Simulation summary

Compound & Symmetry & Case & Theory & Result \\
\hline
Ag4 O5 Te1 & C2/c & - & r2SCAN & bulk modulus K 66 GPa \\
Pt1 Se1 Sn1 & P2$_{1}$3 & - & r2SCAN shifted to the HSE06 gap & refractive index n (λ → ∞) 4.50; high-frequency relative permittivity 20.3; RI at 589 nm 4.71; photon energy at which the direct absorption coefficient reaches 1 μm⁻¹ 1.10 eV; calculated optical absorption onset relative to E$_{g}$ 0.33 eV; photon energy at which the direct absorption coefficient reaches 10 μm⁻¹ 1.39 eV \\
MgV2O2(BO3) & Pbam & - & r2SCAN+U & K/G 1.94; longitudinal sound velocity v$_{L}$ 8.49 km/s; v$_{t}$ 4.69 km/s; mean acoustic wave velocity 5.23 km/s; Debye characteristic temperature 730 K; minimal lattice thermal conductivity (k$_{min}$) 2.2 W/m-K \\
Al1 Fe2 Sc8 & C2/m & - & r2SCAN & net magnetic moment μ 0.00 μB per atom \\
Bi8 Ni3 Sr4 & P$\bar{4}$m2 & - & r2SCAN+rVV10 & cell volume per atom 28.9 Å³ per atom \\
RbBa2NpS5 & Immm & - & r2SCAN+rVV10 shifted to the HSE06 gap & calculated optical absorption onset relative to E$_{g}$ 0.24 eV; photon energy at which the direct absorption coefficient reaches 10 μm⁻¹ 2.21 eV; absorption coefficient at 589 nm from direct transitions 9.1 per μm; ideal PCE at 0.5 μm absorber thickness (direct transitions only) 25.3 % \\
ZrAgGaAl & Pmmm & - & r2SCAN & absorptive part of the interband relative permittivity at 3 eV 15; absorptive part of the interband relative permittivity at 5 eV 9.8 \\
As1 Ga1 O6 Sn1 & P$\bar{3}$1c & - & r2SCAN & energy separation between the two highest valence bands 0.00 eV \\
AgTa2O6 & P4/mmm & - & r2SCAN & net magnetic moment μ 0.11 μB per atom \\
Fe2 N4 Sr3 & Pnna & - & r2SCAN & cell volume per atom 15.6 Å³ per atom \\
Cu1 Pd1 Pt1 Sb1 & F$\bar{4}$3m & 121Sb Mössbauer parameters & r2SCAN & isomer shift (IS) at the Sb site relative to InSb 0.87 mm/s; electric quadrupole interaction parameter eQV_zz for antimony 0.00 mm/s \\
Li3PuTi2Se6 & C2/m & - & r2SCAN & ħω_p 1.10 eV; root-mean-square Fermi velocity 2.48 ×10⁵ m/s; ρλ 106 ×10⁻¹⁶ Ω m²; minimum plasma frequency 0.40 eV; Drude plasma energy (maximum over directions) 1.62 eV; ρλ along the most favorable axis 49.6 ×10⁻¹⁶ Ω m² \\
Au1 I3 K1 & P2$_{1}$/c & - & r2SCAN+rVV10 & modulus of elasticity in shear 6.4 GPa; tensile modulus 16.6 GPa; Poisson's ratio σ 0.30; crystal density 5.43 g/cm^3; bulk modulus under hydrostatic loading 14.1 GPa; universal anisotropy index (5G_V/G$_{R}$ + K$_{V}$/K$_{R}$ − 6) 1.9 \\
BaMgInSn2 & I-4m2 & - & r2SCAN & E$_{f}$ -0.50 eV atom⁻¹ \\
Co1 Ge1 H1 Pa1 & P$\bar{6}$m2 & - & r2SCAN & mean Pa Bader volume 19.4 Å³; mean Co Bader volume 12.8 Å³; mean Ge Bader volume 18.4 Å³; mean H Bader volume 4.6 Å³ \\
H3 Na1 S1 Se1 & C2/m & - & HSE06 & calculated bandgap energy 4.06 eV \\